First-principles data

When the reaction Hf* + 4 F* → Hf vacancy + HfF4(g) at a top Hf atom (originally bonded to 6 F) on HfF4 (amorphous) (surface unit cell of 1.39 nm²) is calculated with r²SCAN+rVV10 (remark: not checked against measurements; one site of one small amorphous model), the ΔE_des of the etch product is 3.00 eV. We ran rev-vdW-DF2//r²SCAN+rVV10 on the reaction In(C2H5)2* + F* → In vacancy + InF(C2H5)2(g) at a top In atom (originally bonded to 6 F) on InF3(01-12) facet (surface unit cell of 1.17 nm²) (remark: not checked against measurements; a state may be metastable) and found that its ΔE_des of the etch product is 2.43 eV. When the reaction Ga(acnac)* + 2 F* → Ga vacancy + GaF2(acnac)(g) (acnac = 4-iminopent-2-en-2-olate) at a top Ga atom (originally bonded to 3 F and 2 O) on surface-fluorinated β-Ga2O3(010), 11.6 F nm⁻² (surface unit cell of 1.37 nm²) is calculated with RPBE//r²SCAN+rVV10 (remark: not checked against measurements; the surface is metastable, as it has a lower form), the ΔE_des of the etch product is 1.72 eV. We ran RPBE//r²SCAN+rVV10 on the reaction Ni(HCOO)2* + 2 H* (on O) → Ni vacancy holding 2 H + Ni(HCOO)2(g) at a top Ni atom (originally bonded to 5 O) on bare NiO(100) (1.38 nm² cell) (remark: not checked against measurements; another spin state is close in energy) and found that its ΔE_des of the etch product is 1.25 eV. We ran r²SCAN+rVV10 on the reaction ZrCl* + 3 F* → Zr vacancy + ZrF3Cl(g) at a top Zr atom (originally bonded to already come out onto the surface, 6.4 Å from its site, and has 6 F) on fluorinated monoclinic ZrO2(-111), with 18.0 F per nm² (in a rebuilt form of the surface, 1.33 nm² cell) (remark: not checked against measurements; the surface has many rebuilt forms, and lower ones may exist; the surface is metastable, as it has a lower form) and found that its ΔE_des of the etch product is 2.50 eV. When the reaction La(NH3)2* + 3 F* → La vacancy + LaF3(NH3)2(g) at a top La atom (originally bonded to 9 F) on LaF3(0001) facet (surface unit cell of 1.33 nm²) is calculated with RPBE//r²SCAN+rVV10 (remark: not checked against measurements; a state may be metastable), the ΔE_des of the etch product is 1.68 eV. We ran rev-vdW-DF2//r²SCAN+rVV10 on the reaction Sn(HCOO)4* + 4 H* (on O) → Sn vacancy holding 4 H + Sn(HCOO)4(g) at a top Sn atom (originally bonded to 5 O) on clean rutile SnO2(110) surface (surface unit cell of 1.29 nm²) (remark: not checked against measurements; a state may be metastable; sensitive to the slab's thickness; the last uptake includes an O atom's return to its site) and found that its ΔE_des of the etch product is 2.72 eV. When the reaction Hf(acac)4* → Hf vacancy + Hf(acac)4(g) at a top Hf atom (originally bonded to 4 O and 3 Cl) on surface-chlorinated monoclinic HfO2(-111) (Cl coverage: 9.2 atoms/nm²) (surface unit cell of 1.31 nm²) is calculated with RPBE//r²SCAN+rVV10 (remark: not checked against measurements; a state may be metastable; crowded by its periodic images; includes the strain of a crowded layer; may include a rearrangement of the surface), the ΔE_des of the etch product is -0.44 eV.